Li1 Nb1 O5 Si1 [C2/c] / r²SCAN / atomic volume: 12.0 Å^3/atom
Sc2 Sn3 Zn3 [Pmmm] / r²SCAN / atomic volume: 19.7 Å^3/atom
Co2 F8 Pb1 [I-42m] / r²SCAN+U / atomic volume: 13.1 Å^3/atom
C15H14F3N3O3 [P-1] / r²SCAN+rVV10 / atomic volume: 9.6 Å^3/atom
TiMn2Rh3 [Cmmm] / r²SCAN / atomic volume: 14.3 Å^3/atom
Al3 Fe1 Y2 [R-3m] / r²SCAN / atomic volume: 19.4 Å^3/atom
ordered Cs0.5Li0.5PuSe2 [Cmcm] / r²SCAN+rVV10 / atomic volume: 29.0 Å^3/atom
ScMg3Pd2 [Pmc21] / r²SCAN / atomic volume: 18.8 Å^3/atom